Computed values

crystal & case & functional & remark & result \\
\hline
freestanding ZrO2 membrane with (112) faces and 8 cation layers, derived from the tetragonal P42/nmc polymorph & planes indexed using lattice constants 3.6, 3.6, 5.2 Å, after adsorption of 1 HF on each face of the 37 Å² cell & r²SCAN+rVV10 & not checked against measurements; it may have no barrier to the lower form; only metastable & mean cation Bader charge QB in cation layer 1 from the surface, averaged over the upper and lower faces 2.66 e; mean cation Bader charge QB in cation layer 2 from the surface, averaged over the upper and lower faces 2.66 e; mean cation Bader charge QB in cation layer 3 from the surface, averaged over the upper and lower faces 2.70 e; mean cation Bader charge QB in cation layer 4 from the surface, averaged over the upper and lower faces 2.68 e \\
m-Hf0.5Zr0.5O2 (001) slab in vacuum (P21/c, 2 cation layers) & layered Hf/Zr ordering, 2 adsorbed H2O per face, 27 Å² surface cell & r²SCAN+rVV10 & not checked against measurements; sensitive to the arrangement of H & mean cation q_Bader (cation layer 1 from the higher-E_vac face) 2.66 e; mean cation q_Bader (cation layer 2 from the higher-E_vac face) 2.66 e \\
a free-standing (111) film of 5 cation layers cut from polar orthorhombic (Pca21) HfO2 & polar axis c, with 1 × (NH2⁻ added on the positive face and H⁺ added on the negative face) per 45 Å² cell & r²SCAN+rVV10 & not checked against measurements & layer-averaged cation Bader charge (cation layer 1, numbered from the positive face of the polarisation) 2.63 e; layer-averaged cation Bader charge (cation layer 2, numbered from the positive face of the polarisation) 2.66 e; layer-averaged cation Bader charge (cation layer 3, numbered from the positive face of the polarisation) 2.67 e; layer-averaged cation Bader charge (cation layer 4, numbered from the positive face of the polarisation) 2.67 e; layer-averaged cation Bader charge (cation layer 5, numbered from the positive face of the polarisation) 2.64 e \\